Simulation summary

With harmonic transition-state theory on r2SCAN+rVV10//rev-vdW-DF2, we obtain for the reaction COOH* → COH* + O* on Ru(10-11) (remark: the same calculation in rev-vdW-DF2 missed its lab check on barriers) a log10 of the rate constant of the forward reaction in s⁻¹ at 200 °C of 5.6, a log10 of the rate constant of the forward reaction in s⁻¹ at 300 °C of 6.9, a log10 of the rate constant of the forward reaction in s⁻¹ at 400 °C of 7.9 and a log10 of the reverse reaction rate per site in s⁻¹ at unit coverages and 300 °C of -3.2.
With r2SCAN meta-GGA, we obtain for Ir on Hf's site in monoclinic HfO2 (P21/c) (charge -1, atom: O with 3 Hf at 2.06 to 2.11 Å, 2.9 Å from the defect) an O Bader charge q (ground state) of -1.29 e and a change in O Bader charge relative to the perfect crystal of 0.06 e.